PBEsol on HSE06 geometries predicts that a nearest-neighbor Sn_Si–Au_Si pair in Si (charge +1, spin 1, about C3v symmetry, nucleus: Si with 3 Si at 2.34 to 2.37 Å and 1 Sn at 2.54 Å, 4.24 Å from the atom with the most spin, mean of 3 alike) (remark: the ground state is unsure) has a Voronoi atomic spin population ρ of 0.024 electrons.
HSE06 gives a nearest-neighbor F_i–In_Ga pair in GaN (charge 0, spin 1/2, about C1 symmetry, nucleus: F with 2 Ga at 1.86 to 2.01 Å, part of the defect, 2.19 Å from the atom with the most spin) (remark: this charge is never the stable one) a Voronoi atomic spin population ρ of 0.067 electrons, an integrated s spin density inside the atomic PAW sphere of 0.003 electrons and a p-projected spin magnetization within the atom's PAW sphere of 0.057 electrons.
r2SCAN on HSE06 geometries gives F on O's site next to Ti on Hf's site in monoclinic HfO2 (P21/c) (charge -1, spin 1, on the O site with 3 Hf at a mean 2.08 Å, about C1 symmetry, nucleus: Hf with 7 O at 2.06 to 2.25 Å, 4.0 Å from the atom with the most spin) a Voronoi atomic spin population ρ of 0.006 electrons.
PBEsol on HSE06 geometries predicts that B on C's site next to Cl on C's site in 4H-SiC (P63mc) (4H polytype, charge -1, spin 1/2, on the hexagonal site of C and the quasi-cubic site of C, about C1 symmetry, nucleus: Si with 4 C at 1.88 to 1.90 Å and 1 Si at 2.65 Å, 2.65 Å from the atom with the most spin) has a Voronoi atomic spin population ρ of 0.053 electrons.
r2SCAN on HSE06 geometries predicts that a nearest-neighbor B_C–Al_C pair in cubic diamond (C) (charge -1, spin 1/2, about C3v symmetry, nucleus: C with 4 C at 1.52 to 1.54 Å, 3.68 Å from the atom with the most spin, mean of 3 alike) has a Voronoi atomic spin population ρ of 0.014 electrons.
DD-PBE0 on HSE06 geometries predicts that the point defect Pd_Sn in cassiterite (SnO2) (charge +1, spin 1/2, about C2v symmetry, nucleus: Pd with 6 O at 1.95 to 2.00 Å, part of the defect, 1.95 Å from the atom with the most spin) has a Voronoi atomic spin population ρ of 0.147 electrons.
r2SCAN on HSE06 geometries predicts that Mo on Al's site in wurtzite AlN (P63mc) (charge -1, spin 2, about C1 symmetry, nucleus: Mo with 4 N at 2.11 to 2.18 Å, part of the defect and with the most spin) has a Voronoi atomic spin population ρ of 2.810 electrons.
PBEsol on HSE06 geometries gives a nearest-neighbor Sc_Zr–Nb_Zr pair in m-ZrO2 (charge +1, spin 1/2, about C1 symmetry, nucleus: Nb with 7 O at 1.87 to 2.32 Å, part of the defect, 4.27 Å from the atom with the most spin) (remark: a lower, rearranged state exists) a Voronoi atomic spin population ρ of -0.001 electrons.
PBEsol on HSE06 geometries predicts that Si on Hf's site next to Si on Hf's site in HfSiO4 (I41/amd) (charge -1, spin 1/2, about C1 symmetry, nucleus: Hf with 8 O at 2.06 to 2.31 Å, 3.19 Å from the atom with the most spin) (remark: this charge is never the stable one) has a Voronoi atomic spin population ρ of 0.000 electrons.
PBEsol on HSE06 geometries predicts that a nearest-neighbor V_La–Ge_La pair in hexagonal La2O3 (charge -1, spin 1/2, about C1 symmetry, nucleus: La with 7 O at 2.33 to 2.73 Å, 2.59 Å from the atom with the most spin) (remark: this charge is never the stable one) has a Voronoi atomic spin population ρ of 0.011 electrons.
r2SCAN on HSE06 geometries gives the point defect Y_Si in zincblende SiGe (F-43m) (an ordered alloy, charge 0, spin 1/2, about Cs symmetry, nucleus: Ge with 3 Si at 2.37 to 2.39 Å and 1 Y at 2.82 Å, part of the defect and with the most spin) (remark: sensitive to the k-mesh) a Voronoi atomic spin population ρ of 0.326 electrons.
PBEsol on HSE06 geometries gives a nearest-neighbor H_i–Y_Hf pair in HfZrO4 (Pc) (polar orthorhombic phase, Hf and Zr in alternate (001) planes, charge +1, spin 1/2, about C1 symmetry, nucleus: Hf with 7 O at 2.07 to 2.16 Å and 1 H at 2.42 Å, 3.22 Å from the atom with the most spin) a Voronoi atomic spin population ρ of -0.004 electrons.